## F-43m AlP(110) on F-43m BeS(110)
r2SCAN+rVV10 results
work of separation W$_{sep}$: 0.335 J/m^2
minimum atom–atom distance between film and substrate: 2.18 angstrom
interface dipole (ID): 0.355 eV

## Pt$_3$Si(10$\bar{1}$) [C2/m]/ZnS(110) [F$\bar{4}$3m] interface
r2SCAN+rVV10 results
remark: this method failed a lab check: work of separation
work of separation W$_{sep}$: 1.45 J/m^2

## LaOBr(001) [P4/nmm]/TmOI(001) [P4/nmm] interface
r2SCAN+rVV10 results
work of separation W$_{sep}$: 0.177 J/m^2
minimum atom–atom distance between film and substrate: 3.70 angstrom
interface dipole (ID): 0.0515 eV

## Ru$_4$Si$_3$(001) [Pnma]/MgBr$_2$(0001) [P$\bar{3}$m1] interface
r2SCAN+rVV10 results
remark: this method failed a lab check: work of separation
work of separation W$_{sep}$: 0.307 J/m^2

## BaNbO$_3$(111) [Pm$\bar{3}$m]/Ni$_3$B(010) [Pnma] interface
r2SCAN+rVV10 results
work of separation W$_{sep}$: 3.41 J/m^2
minimum atom–atom distance between film and substrate: 2.01 angstrom
work function difference (BaNbO$_3$ minus Ni$_3$B): -0.307 eV

## NaLuS$_2$(0001) [R$\bar{3}$m]/RbDyO$_2$(0001) [R$\bar{3}$m] interface, lattice match 2
r2SCAN+rVV10 results
work of separation W$_{sep}$: 1.16 J/m^2
minimum atom–atom distance between film and substrate: 2.28 angstrom
interface dipole (ID): 2.27 eV

## PrCd(100) [Pm$\bar{3}$m]/KF(100) [Fm$\bar{3}$m] interface
r2SCAN+rVV10 results
remark: this method failed a lab check: work of separation
work of separation W$_{sep}$: 0.703 J/m^2

## GaP(111)B [F$\bar{4}$3m]/Ag$_2$ZnSiS$_4$(010) [Pc] interface
r2SCAN+rVV10 results
work of separation W$_{sep}$: 1.02 J/m^2
minimum atom–atom distance between film and substrate: 2.27 angstrom
interface dipole (ID): -0.527 eV

## Al(100) [Fm$\bar{3}$m]/CaZrO$_3$(010) [Pnma] interface
r2SCAN+rVV10 results
remark: this method failed a lab check: work of separation
work of separation W$_{sep}$: 1.38 J/m^2

## Fm-3m Al(110) on I4/mmm TiH2(101)
r2SCAN+rVV10 results
work of separation W$_{sep}$: 1.59 J/m^2
minimum atom–atom distance between film and substrate: 1.84 angstrom
work function difference (Al minus TiH$_2$): 0.0733 eV

## MoC(10$\bar{1}$0) covered by Re(0001)
r2SCAN+rVV10 results
work of separation W$_{sep}$: 5.63 J/m^2
work of adhesion W$_{ad}$ (at most 2γ_metal): 5.63 J/m^2
angle of contact: 40.9 degrees
interlayer distance at the interface: 1.55 angstrom

## YF$_3$(010) [Pnma]/SiGe(110) [F$\bar{4}$3m] interface
r2SCAN+rVV10 results
work of separation W$_{sep}$: 0.509 J/m^2
minimum atom–atom distance between film and substrate: 1.70 angstrom
interface dipole (ID): -0.725 eV

## LiBr(100) [Fm$\bar{3}$m]/Rh$_2$O$_3$(100) [Pbcn] interface
r2SCAN+rVV10 results
work of separation W$_{sep}$: 1.67 J/m^2
minimum atom–atom distance between film and substrate: 1.90 angstrom
interface dipole (ID): -0.525 eV

## KMgF$_3$(100) [Pm$\bar{3}$m]/CaF$_2$(111) [Fm$\bar{3}$m] interface
r2SCAN+rVV10 results
work of separation W$_{sep}$: 0.445 J/m^2
minimum atom–atom distance between film and substrate: 2.08 angstrom
interface dipole (ID): 0.289 eV

## P63mc PbI2(0001) [4H polytype] on P63mc CdS(10-10)
r2SCAN+rVV10 results
work of separation W$_{sep}$: 0.226 J/m^2
minimum atom–atom distance between film and substrate: 3.73 angstrom
interface dipole (ID): -0.168 eV

## Ti$_2$O(0001) [P$\bar{3}$m1]/MoTe$_2$(0001) [P6$_3$/mmc] interface
r2SCAN+rVV10 results
remark: this method failed a lab check: work of separation
work of separation W$_{sep}$: 1.73 J/m^2